- GaLiO4Si in R3: r²SCAN Si–O nearest-neighbor distance 1.62 Å, Ga–O nearest-neighbor distance 1.83 Å, Li–O nearest-neighbor distance 1.92 Å
- intermetallic Ag4Zn in I4/m: r²SCAN nearest-neighbour Ag–Ag distance 2.84 Å, Ag–Zn nearest-neighbor distance 2.84 Å
- RbCuScBr6 in P1: r2SCAN+U+rVV10 Cu–Br nearest-neighbor distance 2.43 Å, Sc–Br nearest-neighbor distance 2.52 Å, Rb–Br nearest-neighbor distance 3.36 Å
- C10H12CdN10O12 in P-1: r2SCAN+rVV10 O–H nearest-neighbor distance 0.97 Å, N–H nearest-neighbor distance 1.02 Å, C–H nearest-neighbor distance 1.08 Å, C–O nearest-neighbor distance 1.23 Å, O–N nearest-neighbor distance 1.24 Å, C–N nearest-neighbor distance 1.33 Å
- intermetallic Sr2AuZn2 in C2/m: r²SCAN nearest-neighbour Zn–Zn distance 2.55 Å, Au–Zn nearest-neighbor distance 2.63 Å, Sr–Zn nearest-neighbor distance 3.23 Å, Sr–Au nearest-neighbor distance 3.26 Å
- intermetallic TiPd5Au6 in Cmmm: r²SCAN Ti–Pd nearest-neighbor distance 2.74 Å, Pd–Au nearest-neighbor distance 2.77 Å, nearest-neighbour Pd–Pd distance 2.82 Å
- Y2Co2Ga in Cmmm: r²SCAN nearest-neighbour Co–Co distance 2.22 Å, Co–Ga nearest-neighbor distance 2.72 Å, Y–Co nearest-neighbor distance 2.90 Å
- strontium palladium zinc arsenide Sr2Pd4ZnAs3 in P-4m2: r²SCAN Pd–As nearest-neighbor distance 2.51 Å, Pd–Zn nearest-neighbor distance 2.53 Å, Sr–As nearest-neighbor distance 3.32 Å
- gold antimonide AuSb in Fm-3m: r²SCAN Au–Sb nearest-neighbor distance 2.85 Å
- vanadium cobalt gallium carbide V4CoGaC2 in P-6m2: r²SCAN V–C nearest-neighbor distance 2.01 Å, V–Co nearest-neighbor distance 2.55 Å, V–Ga nearest-neighbor distance 2.68 Å
- Cs2H2O14P4Si in P-1: r²SCAN H–O nearest-neighbor distance 1.03 Å, P–O nearest-neighbor distance 1.47 Å, Si–O nearest-neighbor distance 1.76 Å, Cs–O nearest-neighbor distance 3.00 Å
- Zn5Ga2Al in Pbam: r²SCAN Zn–Ga nearest-neighbor distance 2.76 Å, nearest-neighbour Zn–Zn distance 2.76 Å, Ga–Al nearest-neighbor distance 2.79 Å